According to r²SCAN, zinc-blende ZnS (F-43m) (remark: doubtful: it includes the strain energy of another functional's geometry) has an energy relative to the P63mc (form 1) structure of -0.50 meV/atom.